Calculated properties

With rev-vdW-DF2, we obtain for adsorbed SiHI<sub>2</sub> on the mixed Ru/Si-terminated (110) surface of CsCl-type RuSi with a precoverage of 12.3 F atoms per nm² (cell cross-section 0.97 nm^2) (remark: this method missed its lab check on clean surfaces; the surface itself rearranges; the layer rearranges into a lower form than its reference; the layer has a lower arrangement that the search missed; may include a further rebuilding of the surface) a formation energy (against HI(g), SiH4(g) and H2(g)) of -2.65 eV. Calculations on the reaction O-H* + Sn(OMe)4 → O-Sn(OMe)3* + MeOH (first ligand exchange) on hydroxylated (111) surface of bixbyite-type In<sub>2</sub>O<sub>3</sub>, bearing 3.4 bridging OH groups per square nanometre (periodic surface cell, 1.78 nm²) with r²SCAN+rVV10 (remark: the saddle may be that of another motion) yield a zero-point correction to the activation barrier (from the adsorbed state) of 0.01 eV and a zero-point correction to the transition-state energy (relative to the separated reactants) of 0.07 eV. With r²SCAN, we obtain for a defect pair of B on the C site and Cl on the C site in 4H-SiC in P6<sub>3</sub>mc (4H, Q = 0, C–Si bonds of 1.88–1.90 Å (4 bonds) at one C site and 1.89 Å (4 bonds) at the other) a Bader charge of Si (one atom 1.4 Å from the defect's centre) of 2.48 e, a Bader charge of Si (one atom 2.3 Å from the defect's centre) of 2.70 e, a Bader charge of Si (mean over 2 atoms 2.5 Å from the defect's centre) of 2.58 e, a Bader charge of Si (one atom 3.3 Å from the defect's centre, the lower in value of 2 sorts there) of 2.58 e, a Bader charge of Si (one atom 3.3 Å from the defect's centre, the higher in value of 2 sorts there) of 2.70 e and a Bader charge of C (one atom 3.5 Å from the defect's centre) of -2.74 e. With r²SCAN, we obtain for interstitial H in amorphous In-Ge oxide (In:Ge = 5:1) (Fermi level at the conduction band minimum, against ½H2) (remark: a learned potential made the glass; not checked against measurements; some of its traps are shallow in r2SCAN, and may ionise in a larger cell) a standard deviation over sites of the formation energy (charge -1) of 0.37 eV. Calculations on an O atom (neighbours Ga at 1.83 Å (which has 4 O), Ga at 1.85 Å (4 O), In at 2.09 Å (6 O); 3.5 Å from the defect) at an O vacancy (charge +2; the missing O was bonded to 1 In and 2 Ga; nearest metals In at 2.4 Å, Ga at 2.5 Å, Ga at 2.6 Å, Ga at 2.8 Å and Ga at 3.2 Å) in amorphous In-Ga oxide (In:Ga = 1:2) with HSE06 ΔSCF on r²SCAN geometries (remark: not checked against measurements; a learned potential made the glass; includes a lasting rearrangement of the glass; without the cell's charged background, about 0.2 eV higher per unit of positive charge) yield a core-level O 1s binding-energy shift (relative to its element's mean in the defect-free film) of 0.06 eV. With GGA-PBEsol, we obtain for the band of the O-H stretch of hydrogen-bonded OH bonded to Si (one mode per cell) at the reacting site after the step O-HfCl2(OH)* + H2O → O-HfCl(OH)2* + HCl (earlier: HfCl4 binds at O-H and loses Cl as HCl, then H2O replaces the grafted group's Cl with OH, releasing HCl) on α-cristobalite SiO2(101) with 4.9 single silanols per nm² (1.6 nm² cell) (remark: not checked against measurements; the product may have lower forms; rough, from few k-points) an infrared intensity (per cell, summed over both in-plane directions) of 1800 km/mol. With r²SCAN ΔSCF on HSE06 geometries, we obtain for a Ga atom (bonded to 5 O at 1.84 to 2.07 Å; 2.3 Å from the defect's centre; 6.9 Å into the β-Ga2O3 from the other interface) at an O vacancy (charge +2; 6.0 Å into the β-Ga2O3 from the interface) in a stack of a-Al<sub>2</sub>O<sub>3</sub>/β-Ga<sub>2</sub>O<sub>3</sub>(-201) (remark: atoms' shifts narrowly missed their lab check; one small model of the interface; the glass has partly ordered) a core-level Ga 2p binding-energy shift (relative to the same atom without the defect) of 0.88 eV. Calculations on Mo on the Ga site in beta-Ga<sub>2</sub>O<sub>3</sub> (charge +1, spin 1, on the Ga site with 6 O at a mean 2.00 Å, about C1 symmetry, nucleus: Ga with 4 O at 1.82 to 1.87 Å, 3.4 Å from the atom with the most spin) with DD-PBE0 on HSE06 geometries yield a net spin on the atom (in its Voronoi cell) of 0.005 electrons. Calculations on defect complex of an oxygen vacancy and an added chlorine atom near the a-Al<sub>2</sub>O<sub>3</sub>/a-SiO<sub>2</sub> heterointerface (z = 1.2 Å into amorphous Al<sub>2</sub>O<sub>3</sub>, with z = 0 at interface 1) with HISS (remark: one site in one model; a nearby site is lower; a lower state of another sort isn't counted; includes a wider rearrangement of the stack; a lower structure may be missing; not checked against measurements) yield a passivation reaction energy (negative if exothermic) exchanging atoms with Cl2 molecules (Fermi level at mid-gap of amorphous Al2O3) of -1.96 eV and a passivation reaction energy (negative if exothermic) from HCl, releasing 1/2 H2 (Fermi level at mid-gap of amorphous Al2O3) of -0.94 eV. With r²SCAN, we obtain for one added atom of nickel in hexagonal HfB<sub>2</sub> in P6/mmm (on a B site, having kicked out the B atom) a magnetic moment of Ni of 0 μB, a relaxation volume of 20.9 Å³ and a shortest Ni-B distance of 1.93 Å. With r²SCAN, we obtain for Rh diffusing by the vacancy mechanism in orthorhombic NiSi in Pnma (substitutional on the Ni site, paired with a Ni vacancy, b < a < c setting) a Bader charge of Rh (in the lowest state) of -1.20 e, a magnetic moment of Rh (in the lowest state) of 0 μB, a relaxation volume (in the lowest state) of 0.5 Å³, a shortest Rh-Si distance (in the lowest state) of 2.32 Å and a shortest Rh-Ni distance (in the lowest state) of 2.66 Å. Calculations on the band of the bend of GeH bonded to three Ge (4 modes per cell) beside the reacting site before the step B2H6(g) → BH3* + BH3(g) (at two bonded surface atoms (bare Ge and bare Ge)) on otherwise hydrogen-covered germanium (110) face (supercell cross-section 1.4 nm²) with rev-vdW-DF2 (remark: not checked against measurements) yield an infrared intensity (per cell, field normal to the surface) of 2.3 km/mol. With PBEsol on r²SCAN+rVV10 geometries, we obtain for an unsupported (101) nanosheet comprising 8 cationic layers of orthorhombic Pca21-Hf<sub>0.5</sub>Zr<sub>0.5</sub>O<sub>2</sub> (-3% in-plane biaxial strain, no adsorbates, polar axis along [001], Hf and Zr on alternating planes) (remark: not checked against measurements; it may have no barrier to the lower form; only metastable) a vacuum level at the polarization's positive face minus that at its negative face of -2.27 eV. With HSE06 on r²SCAN geometries, we obtain for a Zn atom (bonded to 4 O at 1.88 to 2.05 Å) in a-Ga-Zn-O (cation ratio Ga:Zn = 1:1) (defect-free, melt-quenched sample 3) (remark: such values missed their lab check; a learned potential made the glass) a quadrupole coupling C_Q of ⁶⁷Zn of 16.9 MHz. Calculations on a defect pair of N on the O site and a Cu interstitial defect in m-HfO<sub>2</sub> (charge -1, spin 1/2, on the O site with 4 Hf at a mean 2.20 Å, about C1 symmetry, nucleus: Cu with 3 O at 1.97 to 2.24 Å, 1 N at 2.11 Å and 6 Hf at 2.63 to 2.82 Å, part of the defect and with the most spin) with r²SCAN on HSE06 geometries (remark: transition-metal guests' couplings missed their lab check; this charge is never the stable one) yield an isotropic ⁶³Cu hyperfine coupling a of 1762 MHz and an axial ⁶³Cu hyperfine coupling b (A∥ = a + 2b) of 47.0 MHz. Calculations on a tetragonal P4mm BaTiO<sub>3</sub>(001) ferroelectric capacitor with Al(001) electrodes under short-circuit boundary conditions (17 cation planes thick, ending in BaO, fcc Al strained to fit the film, started as one domain, polarity named as it started, planes counted from the interface that the polarization points away from) with r²SCAN+rVV10 (remark: not checked against measurements; the film split into two opposed domains, so its polarization and field are only means; an electrode reconstructed) yield a density of states at the Fermi level in cation plane 1 of 0.010 per eV per cation, a density of states at the Fermi level in cation plane 2 of 0.60 per eV per cation, a density of states at the Fermi level in cation plane 3 of 0.0067 per eV per cation, a density of states at the Fermi level in cation plane 4 of 0.50 per eV per cation, a density of states at the Fermi level in cation plane 5 of 0.0064 per eV per cation and a density of states at the Fermi level in cation plane 6 of 0.53 per eV per cation. With HSE06 on r²SCAN geometries, we obtain for an O atom (of a hydroxyl; neighbours Ga at 1.93 Å (which has 4 O), In at 2.33 Å (6 O), In at 2.60 Å (6 O); H at 0.973 Å; 0.97 Å from the defect) at interstitial H (charge +1; as a hydroxyl; nearest metals Ga at 2.4 Å, Zn at 2.7 Å, In at 2.7 Å, Ga at 2.8 Å and In at 3.2 Å) in amorphous In-Ga-Zn oxide (In:Ga:Zn = 3:2:1) (remark: such values missed their lab check; a learned potential made the glass) a quadrupole coupling C_Q of ¹⁷O of -5.96 MHz and a field-gradient asymmetry η of 0.79. Calculations on As on Si's site next to Se on Si's site in diamond cubic Si in Fd-3m (charge 0, spin 1/2, about C3v symmetry, nucleus: Si with 4 Si at 2.36 Å, 4.46 Å from the atom with the most spin, mean of 3 alike) with PBEsol on HSE06 geometries (remark: probably depends on the cell's size) yield a net spin on the atom (in its Voronoi cell) of 0.002 electrons. With HSE06 on r²SCAN geometries, we obtain for 4H-SiC (P63mc) with a substitutional Tl concentration of 1.3×10²¹/cm³ (2.78% of Si lattice sites) (uncharged dopants in a regular array, each on a hexagonal site next to 4 carbon atoms, r2SCAN lattice as before doping, 3m symmetry at the dopant, SOC ignored) (remark: not checked against measurements; another form is close in energy, and other methods may prefer it; the valence band edge is ill-defined) a calculated mean energy of the second-lowest minority-spin impurity band in the gap (above the valence band edge) of 0.70 eV, a calculated bottom of the second-lowest minority-spin impurity band in the gap (above the valence band edge) of 0.65 eV, a calculated top of the second-lowest minority-spin impurity band in the gap (above the valence band edge) of 0.86 eV, a filling of the second-lowest minority-spin impurity band in the gap of 25 %, a share on Tl of the second-lowest minority-spin impurity band in the gap of 17 % and a share on Tl's neighbors of the second-lowest minority-spin impurity band in the gap of 38 %. With HSE06 on r²SCAN geometries, we obtain for an O atom (bonded to 2 In and 2 Zn; 2.94 Å from the defect) at an O vacancy holding two H (charge 0; as two H on metals; the missing O was bonded to 3 In and 1 Zn; nearest metals In at 2.0 Å, In at 2.1 Å, In at 2.4 Å, Zn at 2.7 Å and In at 3.3 Å) in a-In-Zn-O (cation ratio In:Zn = 2:1) (remark: such values missed their lab check; a learned potential made the glass) a quadrupole coupling C_Q of ¹⁷O of -3.22 MHz. With r²SCAN-D4//ωB97X-D3(BJ), we obtain for electron-impact ion-pair formation from gas-phase LaCl<sub>2</sub>(NiPr<sub>2</sub>) yielding LaCl<sub>2</sub>⁻ and rearranged NiPr<sub>2</sub>⁺ (remark: not checked against measurements) a thermochemical threshold energy at 0 K of 7.07 eV. With G0W0@ωB97X-D3(BJ)//ωB97X-D3(BJ), we obtain for gaseous MoCpH(CO)3 (name: tricarbonyl(cyclopentadienyl)hydridomolybdenum) (remark: not checked against measurements) a binding energy of occupied level 13 (counted from the highest, with levels of like energy grouped) of 18.3 eV, a binding energy of occupied level 14 (counted from the highest, with levels of like energy grouped) of 18.6 eV, a binding energy of occupied level 15 (counted from the highest, with levels of like energy grouped) of 18.7 eV, a binding energy of occupied level 16 (counted from the highest, with levels of like energy grouped) of 23.2 eV, a binding energy of occupied level 17 (counted from the highest, with levels of like energy grouped) of 27.6 eV and a binding energy of occupied level 18 (counted from the highest, with levels of like energy grouped) of 34.0 eV. With harmonic transition-state theory on r²SCAN+rVV10//rev-vdW-DF2, we obtain for the reaction of 1,3-cyclohexadiene (chd*) to cyclo[CH<sub>2</sub>CHCHCHCHCH]* + H* on Cl-covered Ru(0001) with 5.9 Cl per nm² (1.02 nm² cell, chd: 1,3-cyclohexadiene) (remark: the same calculation in rev-vdW-DF2 missed its lab check on clean surfaces' barriers) a log10 of the forward rate constant in s⁻¹ (200 °C) of 12.0, a log10 of the forward rate constant in s⁻¹ (300 °C) of 12.2, a log10 of the forward rate constant in s⁻¹ (400 °C) of 12.4 and a log10 of the backward rate constant in s⁻¹ (300 °C, per site at unit coverages) of 7.9. Calculations on the gas-phase reaction MoO2Br2 + Si(OH)3(Si(OH)3) → MoO2(Si(OH)3)Br + SiBr(OH)3 (second reactant: a molecular model of an oxygen vacancy, which is an Si-Si bond; surface modeled: silica) with transition-state theory with Eckart tunneling on ωB97M-V//ωB97X-D3(BJ) (ωB97X-V for some structures) (remark: not checked against measurements; another of the model's groups binds in the highest saddle, which may lie too low; a far lower saddle may exist; another path may be far faster) yield a log10 of the reaction probability per collision (100 °C, high-pressure limit) of -19.5, a log10 of the reaction probability per collision (200 °C, high-pressure limit) of -17.0, a log10 of the reaction probability per collision (300 °C, high-pressure limit) of -15.4 and a log10 of the reaction probability per collision (400 °C, high-pressure limit) of -14.3.